Within PBEsol on HSE06 geometries, B on N's site in h-BN in P63/mmc (at the measured lattice, charge -1, spin 1/2, about C3v symmetry) is found to have a spin population summed over all B atoms of 0.82 electrons and a spin population summed over all N atoms of 0.18 electrons.